Calculated properties

1. Sc3Ga3Al2N8 (P-4), neutral Al vacancy (site 1 of 2), 32-atom cell, from the pure elements: DFT-PBEsol (remark: doubtful: the cell, or its vacuum, may be too small for this result) energy of formation 9.06 eV
2. Cd₂Pb₄SnTe₇ (No. 8), neutral point defect V_{Te} (site 7 of 7), 42-atom cell, μi = μi(pure element): PET-MAD-S 1.6 (machine-learned potential) energy of formation 1.75 eV
3. CoLa₆PtRh₂ (No. 146), neutral point defect V_{Rh} (next to 1 Co and 6 La), 30-atom cell, μi = μi(pure element): DFT (r2SCAN) energy of formation 1.58 eV
4. MgNi₂O₅ (No. 20), neutral point defect Mgᵢ, 32-atom cell, μi = μi(pure element): DFT-PBEsol energy of formation -4.05 eV
5. YAuIn (P31m), neutral Au-on-Y antisite, 27-atom cell, from the pure elements: r2SCAN+SOC (remark: doubtful: it includes the strain energy of another functional's geometry) energy of formation 2.78 eV
6. cesium copper tribromide (No. 20), neutral point defect V_{Cs} (18-fold site), 40-atom cell, μi = μi(pure element): SOGGA (remark: doubtful: it includes the strain energy of another functional's geometry) energy of formation 4.32 eV
7. Sr2AuIn7 (P4mm), neutral B interstitial, 30-atom cell, from the pure elements: BEEF-vdW (remark: doubtful: it includes the strain energy of another functional's geometry) energy of formation 2.81 eV
8. AsIn₃Sb₂ (No. 8), neutral point defect As_{Sb} (next to 5 In and 1 Sb), 24-atom cell, μi = μi(pure element): DFT-PBEsol energy of formation 0.00 eV
9. Al₃Mo₂V₂ (No. 166), neutral point defect v_{Mo}, 28-atom cell, μi = μi(pure element): hybrid DFT (HSE06) (remark: doubtful: it includes the strain energy of another functional's geometry) energy of formation 2.14 eV
10. Ba₃Co₄Ge₄ (No. 217), neutral point defect Co_{Ge}, 33-atom cell, μi = μi(pure element): DFT (r2SCAN) (remark: doubtful: the cells may be in different spin or electronic states, so their differences needn't come from the stated change) energy of formation 1.10 eV
11. TiPt3Te8 (P-3m1), neutral Ti-on-Pt antisite (site 1 of 2), 36-atom cell, from the pure elements: HSE06+D3(BJ) (remark: doubtful: it includes the strain energy of another functional's geometry) energy of formation -0.24 eV
12. Al₆GaN₃P₄ (No. 160), neutral point defect Ga_{Al} (site 5 of 6), 42-atom cell, μi = μi(pure element): mBEEF (remark: doubtful: it includes the strain energy of another functional's geometry) energy of formation 0.62 eV
13. VNbCSn (P-6m2), neutral Nb vacancy, 32-atom cell, from the pure elements: DFT (r2SCAN) energy of formation 2.67 eV
14. CoAl5 (I4/mcm), neutral Co interstitial, 24-atom cell, Al-rich: hybrid DFT (HSE06) (remark: doubtful: it includes the strain energy of another functional's geometry) energy of formation 1.03 eV
15. CdPb₆S₈Sn (No. 10), neutral point defect Snᵢ, 32-atom cell, μi = μi(pure element): DFT (r2SCAN) energy of formation 2.78 eV
16. FeNa₂Se₂ (No. 72), neutral point defect V_{Na}, 30-atom cell, μi = μi(pure element): PET-OMat-S (machine-learned potential) (remark: not the ground state) energy of formation 1.29 eV
17. Ag₂Cl₆Rh (No. 148), neutral point defect Rh_{Ag}, 36-atom cell, μi = μi(pure element): DFT (r2SCAN) (remark: doubtful: it includes the strain energy of another functional's geometry) energy of formation -1.31 eV
18. Ge₃Mo₈Si₃Ti₂ (No. 1), neutral point defect V_{Ti}, 32-atom cell, μi = μi(pure element): TM (remark: doubtful: it includes the strain energy of another functional's geometry) energy of formation 2.66 eV
19. As₃GaIn₄P₂ (No. 1), neutral point defect Ga_{P} (next to 2 Ga and 2 In), 30-atom cell, μi = μi(pure element): PET-OMat-S (machine-learned potential) energy of formation 1.60 eV
20. Sb₄Sn₃ (No. 215), neutral point defect Snᵢ, supercell of 28 atoms, under antimony-rich conditions: DFT-PBEsol energy of formation 0.52 eV
21. Al₅As₆In₂Sb (No. 8), neutral point defect As_{Al} (site 2 of 5), 42-atom cell, μi = μi(pure element): vdW-DF-cx (remark: doubtful: it includes the strain energy of another functional's geometry) energy of formation 2.19 eV
22. MoW (No. 146), neutral point defect V_{Mo} (12-fold site), supercell of 32 atoms, under molybdenum-rich conditions: r2SCAN-L (remark: doubtful: it includes the strain energy of another functional's geometry) energy of formation 3.40 eV
23. ClScSe, neutral point defect V_{Se} in a sheet, 36-atom cell, μi = μi(pure element): hybrid DFT (HSE06) (remark: doubtful: it includes the strain energy of another functional's geometry) energy of formation 4.38 eV
24. Ge₄O₁₂TiZr (No. 5), neutral point defect V_{O} (site 3 of 6), 36-atom cell, μi = μi(pure element): DFT-PBEsol energy of formation 3.71 eV